{"compound": "Co4Rh5Zn", "space_group": "#123", "method": "DFT (PBEsol)", "R at 589 nm [%]": 74.01, "n at 589 nm": 2.623, "imaginary part of the refractive index at 589 nm": 5.220, "n at 193 nm": 1.082, "imaginary part of the refractive index at 193 nm": 1.919}